1. monoclinic InAlGa2PAs3 [Pm, monoclinic], 3:3 superlattice: DFT-PBEsol conduction-band effective mass 0.05 m_e
2. orthorhombic ordered Sn0.5Ge0.5S [Pmc21, orthorhombic], 1:1 superlattice: r2SCAN+rVV10 E_f -0.4 eV/atom